Simulation summary

Q: What does TASK give for a Se vacancy with added 2 F near the interface of amorphous Al2O3 on monolayer WSe2 (1.6 Å into the monolayer WSe2 from interface 1) (remark: one site in one model; includes a wider rearrangement of the stack; the same calculation in HSE06 missed its lab check)?
A: The CTL (0/-1) referenced to the VBM of single-layer WSe₂ is 0.98 eV.